First-principles data

MgBeS4 (P21/c)
functional: PBE
remark: doubtful
directionally averaged hole effective mass (harmonic mean): 0.507 m_e